Simulation summary

1. Os2Y3O10 (P-1, #2): r2SCAN meta-GGA NN Os–O separation 1.87 angstrom, NN Y–O separation 2.25 angstrom
2. Nb8Fe (Fmmm): r2SCAN meta-GGA NN Nb–Fe separation 2.75 angstrom, Nb–Nb nearest-neighbor distance 2.75 angstrom
3. Cu2Ba3Sb4 (C2/m, #12): r2SCAN+rVV10 NN Cu–Sb separation 2.64 angstrom, NN Ba–Sb separation 3.39 angstrom, NN Ba–Cu separation 3.46 angstrom
4. Mn21Cr2C6 (P1, #1): r2SCAN meta-GGA NN Mn–C separation 2.05 angstrom, Mn–Mn nearest-neighbor distance 2.41 angstrom, NN Cr–Mn separation 2.44 angstrom
5. MnTeO4 (P2/c): r2SCAN+U NN Te–O separation 1.85 angstrom, NN Mn–O separation 2.10 angstrom
6. skutterudite NiAs3: r2SCAN meta-GGA NN Ni–As separation 2.39 angstrom
7. C24H16Cl4I2N4O4Ru2 (P-1, #2): r2SCAN+rVV10 NN H–C separation 1.08 angstrom, NN C–O separation 1.15 angstrom, NN N–C separation 1.34 angstrom, NN Ru–C separation 1.86 angstrom, NN Ru–Cl separation 2.39 angstrom, I–I nearest-neighbor distance 2.77 angstrom
8. NiCoZr (Imma, #74): r2SCAN meta-GGA Co–Co nearest-neighbor distance 2.40 angstrom, Ni–Ni nearest-neighbor distance 2.46 angstrom, NN Zr–Ni separation 2.83 angstrom
9. V2AlBaO8 (P-3m1, #164): r2SCAN meta-GGA NN V–O separation 1.66 angstrom, NN Al–O separation 1.87 angstrom, NN Ba–O separation 2.84 angstrom
10. AgPdO3 (Cmmm): r2SCAN meta-GGA NN Pd–O separation 2.01 angstrom, NN Ag–O separation 2.03 angstrom
11. URb2Cs3S6 (C2/m, #12): r2SCAN+rVV10 NN U–S separation 2.56 angstrom, NN Rb–S separation 3.29 angstrom, NN Cs–S separation 3.38 angstrom
12. CuTi2HfN (P4/mmm, #123): r2SCAN meta-GGA NN Ti–N separation 2.03 angstrom, NN Hf–N separation 2.18 angstrom, NN Hf–Cu separation 2.87 angstrom
13. Bi2LaCs3O6 (P-3m1, #164): r2SCAN+rVV10 NN Bi–O separation 2.05 angstrom, NN La–O separation 2.41 angstrom, NN Cs–O separation 3.14 angstrom
14. Cu3Ag4 (I4/mmm): r2SCAN meta-GGA Cu–Cu nearest-neighbor distance 2.46 angstrom, NN Cu–Ag separation 2.69 angstrom, Ag–Ag nearest-neighbor distance 2.87 angstrom
15. AgCu2Sr (R3m, #160): r2SCAN meta-GGA Cu–Cu nearest-neighbor distance 2.50 angstrom, NN Cu–Ag separation 2.60 angstrom, NN Sr–Ag separation 3.13 angstrom
16. CaYMgAl (P4mm): r2SCAN meta-GGA NN Y–Al separation 3.14 angstrom, NN Ca–Al separation 3.24 angstrom, NN Y–Mg separation 3.30 angstrom
17. Sr2YWO6 (P21/c): r2SCAN+U NN W–O separation 1.93 angstrom, NN Y–O separation 2.22 angstrom, NN Sr–O separation 2.51 angstrom
18. V3Nb2Si4 (P2_1/c, #14): r2SCAN meta-GGA Si–Si nearest-neighbor distance 2.36 angstrom, NN V–Si separation 2.37 angstrom, NN Nb–Si separation 2.61 angstrom
19. C6H16N6NiS2 (P-1, #2): r2SCAN+rVV10 NN N–H separation 1.01 angstrom, NN C–H separation 1.09 angstrom, NN C–N separation 1.30 angstrom, N–N nearest-neighbor distance 1.45 angstrom, NN C–S separation 1.74 angstrom, NN Ni–N separation 1.95 angstrom
20. CuCs2BrCl6 (I4/mmm, #139): r2SCAN+rVV10 NN Cu–Cl separation 2.19 angstrom, NN Br–Cl separation 2.39 angstrom, NN Cs–Cl separation 3.75 angstrom
21. AgLa2GeSe5 (Cmc2_1, #36): r2SCAN+rVV10 NN Ge–Se separation 2.43 angstrom, NN Ag–Se separation 2.63 angstrom, NN La–Se separation 2.99 angstrom
22. NpSrKBr6 (P-31c, #163): r2SCAN+rVV10 NN Np–Br separation 2.90 angstrom, NN Sr–Br separation 3.03 angstrom, NN K–Br separation 3.25 angstrom
23. C14H13N3O6 (P21): r2SCAN+rVV10 NN H–N separation 1.04 angstrom, NN C–H separation 1.08 angstrom, NN O–N separation 1.22 angstrom, NN C–O separation 1.24 angstrom, C–C nearest-neighbor distance 1.38 angstrom
24. Cs2RbAg2Br7 (I4/mmm): r2SCAN+rVV10 NN Ag–Br separation 2.65 angstrom, NN Cs–Br separation 3.58 angstrom, NN Rb–Br separation 3.66 angstrom